Calculated properties

| crystal | space group | case | method | remark | result |
|---|---|---|---|---|---|
| K2AuP | Cmcm | Hg_Au center, 1/8 substitution | PET-MAD-S 1.6 (machine-learned potential) | - | substitution energy 0.84 eV |
| ZrSnTe4 | Imma | Vac_Te[0] center (next to 2 Sn and 1 Zr), 24-atom simulation cell, with respect to the elemental phases | r2SCAN+SOC | doubtful: it includes the strain energy of another functional's geometry | defect formation energy 0.72 eV |
| CaAuZn2Ge | I4mm | - | WC | - | density of states within about 0.4 eV of the Fermi level 0.331 states/eV per atom |
| CsMgBi | P4/nmm | (100) surface, 10.0 Å film | PBEsol | - | mean distance to the nearest neighbour 3.191 Å; distance between the film's outermost nuclei 8.060 Å; shortest distance between two atoms 2.856 Å |